{"compound": "SnBe2SiP4", "space_group": "Pmn21", "method": "r²SCAN+rVV10", "magnetic moment [Bohr magnetons per atom]": 0.00}
{"compound": "Al2Ag6Re", "space_group": "I4/mmm", "method": "GGA-PBEsol", "magnetic moment [Bohr magnetons per atom]": 0.00}
{"compound": "Mo3Mg9O16", "space_group": "P2", "method": "r²SCAN+U", "elastic shear modulus [GPa]": 67, "Young's modulus E [GPa]": 174}
{"compound": "La2ThScNi4", "space_group": "Pm", "method": "r²SCAN", "theoretical density [g/cm^3]": 7.96, "energy relative to the most stable decomposition products [meV/atom]": 16, "cohesive energy Ec [eV/atom]": 4.90, "DOS(EF) [per eV per atom]": 0.97}
{"compound": "NiMo3Ge4", "space_group": "R3", "method": "GGA-PBEsol", "bulk modulus B0 [GPa]": 191}
{"compound": "Ca2LaGa3ZrSi2O14", "space_group": "C2", "method": "HSE06, of the electrons alone, at long wavelengths", "optical birefringence": 0.041, "refractive index": 1.791}
{"compound": "InBiO4", "space_group": "P2/c", "method": "r²SCAN", "theoretical density [g/cm^3]": 8.22, "energy relative to the most stable decomposition products [meV/atom]": 28, "cohesive energy Ec [eV/atom]": 3.97}
{"compound": "Al2GeS", "space_group": "I-42d", "system": "(110) face", "method": "r²SCAN", "specific surface energy [J/m²]": 0.77}